Calculated properties

r2SCAN+rVV10 run on Tl2B12H12 (space group Fm-3) finished: magnetic moment = 0.00 μB/atom
DFT-r2SCAN run on NiBe2 (space group I4/mmm, no. 139) finished: magnetic moment = 0.12 μB/atom